Simulation summary

When substitutional selenium on the chlorine site in Cs$_{2}$TlRhCl$_{6}$ (space group Fm-3m, no. 225) (1 out of 24) is calculated with PBEsol, the net spin magnetisation per cell is 1 μ_B and the largest local spin magnetic moment μ$_{spin}$ is 0.365 μ_B.
When Zr$_{2}$Cu$_{2}$Si$_{2}$AsP (space group P4mm, no. 99) is calculated with r2SCAN, the N(E) within ~0.4 eV of E$_{F}$ is 0.181 states/eV per atom.
When the (100) surface of Au3Sn2Bi (space group P21/m) (14.4 Å film) is calculated with LDA, the electron work function is 4.40 eV.
We ran LDA on GaTaO4 (space group Pnc2) (remark: doubtful: it includes the strain energy of another functional's geometry) and found that its enthalpy of formation is -2.77 eV per atom.